First-principles data

bare β-Si3N4 (0001) surface, surface N atom (bonded to 2 Si, and to Al of the adsorbate; 0.4 Å below the adsorbate-free surface's top heavy atom; one of 3 alike) beside reacted AlEt3 (split into Al (on N) and 3 × C2H5 (on Si)), coverage 0.67 per nm² / HSE06 ΔSCF on r²SCAN+rVV10 geometries (remark: its lab check passed, but had no case like this; the surface is metastable, as it has a lower form; other products may be lower) / N 1s core ionization energy (relative to the vacuum level of the surface with no adsorbate, calibrated using one experimental peak) 402.47 eV / N 1s core-level shift with respect to the substrate line -0.19 eV
amorphous HfO2 surface with F at an areal density of 6.7 atoms/nm², N atom (bonded to 2 H and N, and to Hf of the surface; one of 2 alike) of intact adsorbed N2H4, coverage 0.84 per nm² / PBEsol ΔSCF on r²SCAN+rVV10 geometries (remark: its lab check passed, but had no case like this; one small patch, and a learned potential made the glass; the surface is metastable, as it has a lower form; a bond of the surface opens) / N 1s core ionization energy (relative to the vacuum level of the surface with no adsorbate, calibrated using one experimental peak) 407.41 eV
AlN (10-10) face with all top aluminum sites singly occupied by NH2 and all top nitrogen sites singly occupied by hydrogen, surface N atom (bonded to 2 H and Al, and to Ga of the adsorbate; donating 2 H bonds to N; 0.1 Å above the adsorbate-free surface's top heavy atom) beside intact adsorbed GaMe3, coverage 1.08 per nm² / HSE06 ΔSCF on r²SCAN+rVV10 geometries (remark: its lab check passed, but had no case like this) / N 1s core ionization energy (relative to the vacuum level of the surface with no adsorbate, calibrated using one experimental peak) 402.58 eV / N 1s core-level shift with respect to the substrate line 1.64 eV
bare TiN(100), N atom (in H3N2; bonded to 2 H and N, and to Ti of the surface) of the adsorbed product of the step N2H4 → NHNH2* + H* (N2H4 dissociates at a bond to H), coverage 0.86 per nm² / RPBE ΔSCF on r²SCAN+rVV10 geometries (remark: its lab check passed, but had no case like this; the program warned about the relaxation's electronic state; the product may have lower forms) / BE(N 1s) relative to the Fermi edge with single-line experimental calibration 400.68 eV / N 1s core-level shift with respect to the substrate line 3.46 eV
α-cristobalite SiO2(101) with 4.9 single silanols per nm², N atom (in a molecule with no bond to the surface; bonded to 2 H and N; accepting an H bond from O, donating an H bond to O) of intact adsorbed Me2NNH2, coverage 0.61 per nm² / r²SCAN ΔSCF on r²SCAN+rVV10 geometries (remark: its lab check passed, but had no case like this) / N 1s core ionization energy (relative to the vacuum level of the surface with no adsorbate, calibrated using one experimental peak) 406.35 eV
bare Si(100) in the p(2×2) buckled-dimer reconstruction, N atom (bonded to 2 C and Ta) of intact adsorbed Ta(NtBu)(NEt2)3, coverage 0.42 per nm² / HSE06 ΔSCF on r²SCAN+rVV10 geometries (remark: its lab check passed, but had no case like this; at best metastable, as a reacted form is lower) / N 1s core ionization energy (relative to the vacuum level of the surface with no adsorbate, calibrated using one experimental peak) 403.27 eV
hydroxylated w-ZnO(0001) with a bridging OH coverage of 5.6 nm⁻², N atom (in C4H13N2OSn; bonded to 2 C and Sn, and to Zn of the surface) of the adsorbed product of the step O-Sn(NMe2)3* + H2O → O-Sn(NMe2)2(OH)* + HNMe2 (earlier: Sn(NMe2)4 binds at O-H and loses NMe2 as HNMe2), coverage 0.92 per nm² / PBEsol ΔSCF on r²SCAN+rVV10 geometries (remark: its lab check passed, but had no case like this; the slab has an unscreened polarization field; the slab's own field lowers the top's lines by roughly 0.2 eV against the substrate's; the product may have lower forms) / N 1s core ionization energy (relative to the vacuum level of the surface with no adsorbate, calibrated using one experimental peak) 401.64 eV
bare 4H-SiC(11-20), N atom (bonded to 2 C and Hf, and to Si of the surface; one of 3 alike) of intact adsorbed Hf(NMe2)4, coverage 0.93 per nm² / PBEsol ΔSCF on r²SCAN+rVV10 geometries (remark: its lab check passed, but had no case like this; partly dissociated, with a bond stretched by over 18%) / N 1s core ionization energy (relative to the vacuum level of the surface with no adsorbate, calibrated using one experimental peak) 405.13 eV
bare, unpassivated (-111) surface of the monoclinic polymorph of ZrO2, N atom (bonded to 2 C and Si, and to Zr of the surface) of intact adsorbed SiH2(NEt2)2, coverage 0.75 per nm² / PBEsol ΔSCF on r²SCAN+rVV10 geometries (remark: its lab check passed, but had no case like this) / N 1s core ionization energy (relative to the vacuum level of the surface with no adsorbate, calibrated using one experimental peak) 403.71 eV